DFT results

compound; system; functional; remark; conduction band minimum below the vacuum level [eV]
Pt2ZrTiS8; 2D slab; rVV10; -; 5.50
ordered SnSe0.5S1.5; 2D slab, under an in-plane biaxial strain of +0.75%; r2SCAN; -; 5.36
GeBiSbTe4; 2D slab; LDA; doubtful; 4.33
CdS; 2D slab; PBE; -; 4.40
As2S3; sheet, on the lattice of As2Se3; PBE; -; 4.98
Mo2S3Se; sheet; r2SCAN; doubtful; 4.09
HfZrSiGeTe8; 2D slab, uniaxial strain εxx = +1%, x ∥ shortest lattice vector; PBE; -; 3.99
Bi2Sb2Te3Se3; 2D slab, under an in-plane biaxial strain of -0.8%; PBEsol; -; 4.87